Calculated properties

formula	symmetry	functional	energy relative to the composition-weighted average of BiAsSe₂Te and BiAsSe₂S in their R3̄m forms [meV/atom]
Bi2As2Se4TeS	P2/m	rev-vdW-DF2	16.35